beta-MoB (Cmcm), (010) surface
functional: r2SCAN+rVV10
surface energy: 3.15 J/m²

Ca(PF6)Cl (P-1)
functional: r2SCAN
energy of formation: -3.04 eV per atom

tetragonal Ca2IrH5 (I4mm, No. 107)
functional: r2SCAN
net moment: 0.00 μB per atom

strained Rh/Ni2/Co1/Re1/Au1/Ag1 multilayer (ε = +0.8%)
functional: PBEsol
strain energy of magnet and cap: 2.33 J/m²